First-principles data

According to DFT-r2SCAN, Ba2 Cu1 Zn1 in Amm2 has a largest atomic moment of 0.03 μB, a magnetisation of 0.02 T and a size of the spin polarisation at Fermi level of 5 %. At the DFT-r2SCAN level, Co3 Ni13 in Amm2 shows a largest atomic moment of 2.04 μB, a magnetisation of 1.04 T, a size of the spin polarisation at Fermi level of 79 % and a lead of parallel spins over the best other order of 59 meV per magnetic atom. According to r²SCAN+U, double perovskite Ca2FeWO6 has a largest atomic moment of 3.44 μB, a magnetisation of 0.00 T and a lead of parallel spins over the best other order of -7 meV per magnetic atom. According to DFT-r2SCAN, Eu3 Pb7 in Cmmm has a largest atomic moment of 6.89 μB, a magnetisation of 0.00 T, a size of the spin polarisation at Fermi level of 0.00 % and a lead of parallel spins over the best other order of -23 meV per magnetic atom.